Calculated properties

* tetragonal La₂CoZnIn (No. 123): r2SCAN meta-GGA principal EFG component V_zz at the La site 15.4 ×10²¹ V/m², asymmetry parameter η of the La EFG tensor 0.58, magnitude of the La quadrupole coupling constant 76.9 MHz, highest La NQR frequency 15.9 MHz, principal EFG component V_zz at the Co site -15.4 ×10²¹ V/m², asymmetry parameter η of the Co EFG tensor 0.00
* orthorhombic MnBr₂Cl (No. 52): r2SCAN+U+rVV10 density of states at the Fermi energy 0.39 per eV per atom
* monoclinic La₄N₂Te₂Se (No. 12): r2SCAN meta-GGA r2SCAN band gap without spin-orbit coupling 1.00 eV
* trigonal La₃P₂Se (No. 164): r2SCAN+rVV10 hyperbolic window width 0.00 eV, mean ε2 over 800–2500 nm (interband only, no Drude term) 3.9
* monoclinic Na₄PbGe₂Se₆ (No. 5): HSE06 hybrid DFT calculated direct gap E_g^dir 2.20 eV, calculated band gap including spin-orbit coupling 2.05 eV, calculated direct gap E_g,dir with spin-orbit coupling included 2.08 eV
* orthorhombic Sc₃CuN (No. 63): r2SCAN meta-GGA density of states at the Fermi energy 0.49 per eV per atom
* orthorhombic BaMg₃Pd₂ (No. 63): r2SCAN meta-GGA principal EFG component V_zz at the Ba site -8.61 ×10²¹ V/m², asymmetry parameter η of the Ba EFG tensor 0.35, magnitude of the Ba quadrupole coupling constant 49.2 MHz, highest Ba NQR frequency 25.1 MHz, principal EFG component V_zz at the Pd site -9.00 ×10²¹ V/m², asymmetry parameter η of the Pd EFG tensor 0.03
* tetragonal ordered SrGa₃.₅Al₀.₅ (No. 115): r2SCAN meta-GGA Ga 4s electron count per atom (filled states) 1.1, Ga 4s-band center vs. E_F (occupied states) -6.77 eV, Ga 4p electron count per atom (filled states) 2.3, Ga 4p-band center vs. E_F (occupied states) -3.44 eV, Al 3p electron count per atom (filled states) 2.0, Al 3p-band center vs. E_F (occupied states) -3.77 eV
* monoclinic Pd₄Pt₃Ga (No. 12): r2SCAN meta-GGA imaginary part of the interband dielectric function at 3 eV 12, imaginary part of the interband dielectric function at 5 eV 5.7
* hexagonal Cu₂Au₃Zn₃ (No. 189): r2SCAN meta-GGA Fermi-level DOS projected onto Cu 3d orbitals (per eV per Cu atom) 0.071, Fermi-level DOS projected onto Au 5d orbitals (per eV per Au atom) 0.070, Fermi-level DOS projected onto Zn 3d orbitals (per eV per Zn atom) 0.004
* tetragonal YRuAsO (No. 129): HSE06 hybrid DFT calculated band gap 0.00 eV
* monoclinic NaTiVF₆ (No. 15): r2SCAN+U site-resolved magnetic moment (Ti) -0.72 Bohr magnetons, site-resolved magnetic moment (V) 2.26 Bohr magnetons